{"formula": "pristine In₀.₅Ga₀.₅As (110) facet", "case": "surface Ga atom (bonded to 3 As, and to Cl of the adsorbate; 0.4 Å below the adsorbate-free surface's top heavy atom) beside reacted SiCl4 (split into Cl3Si (on As) and Cl (on Ga)), coverage 0.69 per nm²", "xc": "HSE06 ΔSCF on r2SCAN+rVV10 geometries", "remark": "its lab check passed, but had no case like this; the alloy is an ordered stand-in; its calibration, in a metal, may not carry over; other products may be lower", "Ga 2p3/2 core-level binding energy (CLBE, from the surface's pre-adsorption vacuum level, aligned to one measured peak) [eV]": 1121.96}